Calculated properties

r2SCAN predicts that a neutral missing indium atom (VIn) in CHf2In MAX phase (32-atom cell) has a density of states within about 0.4 eV of the Fermi level of 0.352 states/eV per atom.

HISS gives the ordered Rb0.5Na0.5PbAs(11-20) surface [P3m1, no. 156] (6.4 Å film) an ionization potential of 3.8 eV.

r²SCAN+SOC predicts that a neutral missing barium atom (VBa) in ordered BaIn3.5Al0.5 [P-4m2, no. 115] (30-atom cell, from the pure elements) (remark: doubtful: it includes the strain energy of another functional's geometry) has a defect formation energy of 3.1 eV.

r2SCAN gives the Ni2Sc2Si(100) surface [Immm, no. 71] (5.8 Å film) a mean distance to the nearest neighbour of 2.450 Å, a distance between the film's outermost nuclei of 3.952 Å and a shortest distance between two atoms of 2.255 Å.

PBEsol gives the Al2NiPd3Zr2(11-20) surface [P3m1, no. 156] (8.4 Å film) a density of states within about 0.2 eV of the Fermi level of 0.691 states/eV per atom.

PBEsol gives Cd2MgSeTe2 [P1, no. 1] a hole mass (harmonic mean over directions) of 0.250 m_e and an energy of mixing from MgCd2Te3 and MgCd2Se3 in the Cc structure of 12.05 meV/atom.

PET-OMAD-S (machine-learned potential) predicts that Cu2S2SeSn [Cmc21, no. 36] has a volume of 21 Å³ per atom.

optB88-vdW gives a (001) slab of YLF (F4LiY) (10.7 Å film) an ionization potential of 9.0 eV.

PBEsol gives Ag substituting for Pd (5-fold site) in La2Pd3InSi4 [P-4m2] (1 in 12) a density of states within about 0.4 eV of the Fermi level of 0.331 states/eV per atom.

PET-OMAD-S (machine-learned potential) gives a neutral Mg-on-Hf antisite in MgHf2Pd9 [P4/mmm] (24-atom cell, from the pure elements) a defect formation energy of 1.9 eV.

PBEsol gives Ga8Ru3Sc3Zn [R3m, no. 160] (close pair) (remark: doubtful: the reference from which the result counts may be unsound) an interaction energy of the pair (negative for attraction) of 0.108 eV.

PBEsol predicts that a germanium dopant on an aluminum site (GeAl) (site 2 of 3) in Al3Ga3N7Sc [Cm, no. 8] (1 in 9) has a substitution energy of 3.7 eV.

r2SCAN gives CuZr2 [I4/mmm, no. 139] a theoretical band gap of 0.0 eV. Measurements on it find a band gap of 0 eV (a metal, no gap).

r2SCAN predicts that BaLa5Sb6 [C2/m, no. 12] has a volume of 37 Å³ per atom.

HSE06 gives the P2ScZr(11-20) surface [R-3m, no. 166] (7.4 Å film) a theoretical band gap of 0.0 eV.

rVV10 gives a neutral In vacancy (site 5 of 6) in In3GaSe2S2 [P3m1] (48-atom cell) (remark: doubtful) a net spin moment of the cell of 0.333 μB and a largest spin moment on one atom of 0.031 μB.